DFT results

Calculations on Al$_2$CaSe$_4$ in Cccm, No. 66 with the Wannier-Mott model (on r2SCAN's masses and permittivity) (remark: by the Wannier-Mott model) yield a calculated E$_b$ of the optical-gap exciton of 0.14 eV.

Calculations on SnMgNa$_2$S$_4$ in P2/m, No. 10 with the Wannier-Mott model (on r2SCAN's masses and permittivity) (remark: by the Wannier-Mott model) yield a calculated E$_b$ of the optical-gap exciton of 0.10 eV.

With the Wannier-Mott model (on r2SCAN's masses and permittivity), we obtain for Cd$_2$CuCsSe$_3$ in Ama2, No. 40 (remark: by the Wannier-Mott model) a calculated E$_b$ of the optical-gap exciton of 0.01 eV.

With the Wannier-Mott model (on r2SCAN's masses and permittivity), we obtain for ZnLuLiN$_2$ in P3m1, No. 156 (remark: by the Wannier-Mott model) a calculated E$_b$ of the optical-gap exciton of 0.04 eV.

Calculations on SrNaP in P$\bar{6}$2m, No. 189 with the Wannier-Mott model (on r2SCAN's masses and permittivity) (remark: by the Wannier-Mott model) yield a calculated E$_b$ of the optical-gap exciton of 0.05 eV.

With the Wannier-Mott model (on r2SCAN's masses and permittivity), we obtain for CuLiO$_2$ in P2$_1$/c, No. 14 (remark: by the Wannier-Mott model) a calculated E$_b$ of the optical-gap exciton of 0.09 eV.

Calculations on Tl3(BH4)Br2 in P3m1 with the Wannier-Mott model (on r2SCAN's masses and permittivity) (remark: by the Wannier-Mott model) yield a calculated E$_b$ of the optical-gap exciton of 0.17 eV.